Computed values

Calculations on Al(Ge) in KGeH₃ in P2₁/m (in equilibrium with the phases into which the crystal would decompose) with r²SCAN with HSE06 band edges yield an energy of formation for net charge +1 with the electron chemical potential at the VBM of -0.57 eV, an energy of formation for net charge 0 with the electron chemical potential at the VBM of 1.36 eV and an energy of formation for net charge -1 with the electron chemical potential at the VBM of 3.49 eV.

Calculations on N(S) in zinc-blende CdS with r²SCAN with HSE06 band edges yield an emission FWHM at 300 K for electron capture in charge state 0 of 0.35 eV.

Calculations on the Ga₄Zn₃PdSr₂ (001) surface in P-4m2 (Ga termination above PdZn and, on the other side, Sr termination above Zn) with DFT (r2SCAN) yield a surface energy γ̄ (mean of top and bottom surfaces) of 1.03 J/m² and an average tensile surface stress (τ_11 + τ_22)/2 of 0.7 N/m.

Calculations on Mg vacancy in MgTi2O2(PO4)2 in P21/c with r²SCAN with HSE06 band edges yield a zero-phonon line for electron capture in charge state -1 of 3.19 eV, an E_rel (e⁻ capture at q = -1) of 1.58 eV, an average phonon energy ⟨ħω⟩ for electron trapping at a defect of charge -1 of 66 meV, a lower bound on the electron–phonon coupling strength (Huang–Rhys S) for electron capture at defect charge -1 of 24.1, a classical NMP barrier (e⁻ capture, initial charge state -1) of 0.41 eV and a PL peak position for radiative electron capture by the -1 charge state of 1.61 eV.

Calculations on Hᵢ in SnCa₂ in Pnma with hybrid DFT (HSE06) yield an acceptor level (0/-) above E_v of 0.00 eV and an acceptor level (0/-) below E_c of 0.39 eV.

Calculations on Vac(Cd) in CdCu₂GeTe₂S₂ in C2 (in the growth that favours it most) with r²SCAN with HSE06 band edges yield a defect formation energy at mid-gap of 0.76 eV.

Calculations on Se vacancy in Mg2SeS in R-3m (in the growth that favours it most) with r²SCAN with HSE06 band edges (remark: further charges may be stable) yield an energy of formation for net charge +2 with the electron chemical potential at the VBM of -2.68 eV, an energy of formation for net charge +1 with the electron chemical potential at the VBM of -0.64 eV and an energy of formation for net charge 0 with the electron chemical potential at the VBM of 1.63 eV.

With DFT (r2SCAN), we obtain for a neutral Hf vacancy in HfTiO4 in P1 (site 1a at 0 0 0, Hf-rich) a change in net magnetic moment of 0.0 μ_B.